B3PAsSb (Imm2) was studied in TPSS, where its directional harmonic mean hole mass ⟨1/m_h*⟩⁻¹ equals 0.238 m0.
RbKTe (F-43m) was studied in PBEsol (remark: doubtful), where its directional harmonic mean hole mass ⟨1/m_h*⟩⁻¹ equals 2.306 m0.